Computed values

Compound  System  Functional  Result
Ti on Mo's site in free-standing monolayer 2H-MoTe2  -  r2SCAN+rVV10  most stable charge with Fermi level in mid gap -1 e
alpha-quartz SiO2  C substitutional on Si (C_Si), charge +1, spin 1/2, about C1 symmetry, nucleus: O with 1 Si at 1.66 Å, with the most spin  PBEsol on HSE06 geometries  isotropic ¹⁷O hyperfine coupling a -21.6 MHz; axial ¹⁷O hyperfine coupling b (A∥ = a + 2b) -119 MHz; quadrupole coupling eQVzz/h of ¹⁷O -13.8 MHz; net spin on the atom (in its Voronoi cell) 0.829 electrons